Crystal & Space group & System & Method & Remark & Result & measured \\
\hline
FeTa2O6 & P42/mnm & (100) surface, 9.6 Å film & DFT (r2SCAN) & - & largest on-site spin moment 3.646 Bohr magnetons & - \\
ordered Ga$_{0.5}$Al$_{0.5}$BN$_{2}$ & Cm & - & DFT (PBE) & doubtful: it includes the strain energy of another functional's geometry & formation energy -0.7 eV/atom & - \\
TiSnS$_{3}$Se & P3m1 & neutral Se-site vacancy (V$_{Se}$), 24-atom simulation cell & PBE+D3(BJ) & - & average displacement of first-nearest-neighbor atoms away from the defect site 0.235 Å; largest host-atom relaxation distance 0.253 Å & - \\
ordered LiZnP$_{0.5}$As$_{0.5}$ & R3m & C replacing P (C$_{P}$), +1.2% equibiaxial strain in (0001) ∥ cubic {111}, replacing 1 in every 4 & SevenNet-l3i5 (machine-learned potential) & - & substitutional energy 3.2 eV & - \\
Cs$_{2}$SnBr$_{2}$I$_{4}$ & I4/mmm & (101) slab, slab thickness = 13.6 Å & HSE06@PBE & - & ionization energy 6.3 eV & - \\
CuO (copper(II) oxide) & P4$_{2}$/mmc & (101) slab, slab thickness = 10.0 Å & DFT (LDA) & - & surface energy γ 0.9 J m⁻² & - \\
Nb$_{2}$W$_{3}$Mo$_{2}$ & C2/m & (001) slab, slab thickness = 14.0 Å & DFT (LDA) & - & work function φ 4.3 eV & - \\
ordered Pt$_{2}$Si$_{0.5}$Ge$_{0.5}$ & Cmmm & - & PET-OMAD-S (machine-learned potential) & doubtful & enthalpy of mixing ΔH$_{mix}$ from the I4/mmm end members Pt$_{2}$Si and Pt$_{2}$Ge 9.459 meV atom⁻¹ & - \\
ordered Hf$_{0.5}$Zr$_{0.5}$Mo$_{0.5}$W$_{1.5}$ & R3m & - & optB88-vdW & doubtful: it includes the strain energy of another functional's geometry & enthalpy of mixing ΔH$_{mix}$ from the F$\bar{4}$3m end members HfZrW$_{4}$ and HfZrMo$_{4}$ 6.585 meV atom⁻¹ & - \\
Ga5AlAs6 & R3 & neutral As-on-Ga antisite (site 1 of 3), 24-atom cell, from the pure elements & PBE+D3 & doubtful: it includes the strain energy of another functional's geometry & formation enthalpy 2.0 eV & - \\
rock-salt scandium mononitride & - & (001) slab, slab thickness = 20.3 Å & DFT (PBEsol) & - & calculated E$_{g}$ 0.0 eV & bulk ScN (Fm-3m): band gap = 0.9 eV \\
Re2AlB2 & Cmmm & (110) surface, 5.9 Å film & DFT (LDA) & - & electronic DOS in a window of about ±0.2 eV centered on the Fermi energy 0.736 states/eV per atom & - \\